Calculated properties

With HSE, we obtain for monoclinic ZrSnO4 (zirconium tin oxide) [P2/c, No. 13] a magnetization M of 0.00 μB/atom.